Computed values

- H-covered Si(001)-2×1, strained by −3.0% in its plane, reaction SiH4(g) + H* → SiH3* + H2(g) (exchange with a surface group; the molecule's Si atom gives one of its own H atoms to the leaving group, and takes the surface's) at a surface Si atom, 2.22 nm² cell: transition-state theory on rev-vdW-DF2//r2SCAN+rVV10 (remark: not checked against measurements) log10 r (r in s⁻¹ per free site), from the gas phase at 1 Torr and 400 °C -10.2, log10 r (r in s⁻¹ per free site), from the gas phase at 1 Torr and 600 °C -6.5, log10 r (r in s⁻¹ per free site), from the gas phase at 1 Torr and 800 °C -4.1, log10 r (r in s⁻¹ per free site), from the gas phase at 1 Torr and 1000 °C -2.4